Simulation summary

[rev-vdW-DF2] Hacac adsorbed on Al/Sc-terminated Al3Sc(111), Hacac: acetylacetone (enol) (remark: this method missed its lab check): adsorption energy (negative values indicate binding) = -1.65 eV, E_form (ref. CH4(g), H2O(g), H2(g)) = 3.65 eV